With DFT (r2SCAN), we obtain for BaAuZn3 (I4mm) an unscreened Drude plasma frequency ħω_p of 4.57 eV, a minimum principal-axis bare plasma energy ħω_p,min of 3.85 eV, a first (lowest) plasmon energy of 9.79 eV, a negative of the ratio of the real to the imaginary part of the permittivity at 633 nm of 0.53, a solar absorptance of an opaque sample of 31 % and a VLT (10 nm film) of 25 %.
Calculations on Hf6CO (P-31c, no. 163) with DFT (r2SCAN) yield an unscreened Drude plasma frequency ħω_p of 1.79 eV, a minimum principal-axis bare plasma energy ħω_p,min of 1.56 eV, a first (lowest) plasmon energy of 16.99 eV, a solar absorptance of an opaque sample of 48 %, a VLT (10 nm film) of 25 % and a hyperbolic window width of 0.00 eV.
Calculations on Ca2YNbO6 (Pc) with r2SCAN shifted to the HSE06 gap yield a n∞ of 2.00, a clamped-ion dielectric permittivity ε(∞) of 4.00, a refractive index at 589 nm of 2.04, a Δn (long-wavelength limit) of 0.048, a birefringence value (Δn) at λ = 589 nm of 0.052 and a Vd of 34.
Calculations on CrGeNbO6 (P42nm, no. 102) with r2SCAN+U yield a shear modulus of elasticity of 118 GPa, a Young's modulus of 303 GPa, a Poisson coefficient of 0.28, a ρ_calc of 5.58 g/cm3, a bulk modulus B of 231 GPa and a universal anisotropy index A^U of 1.3.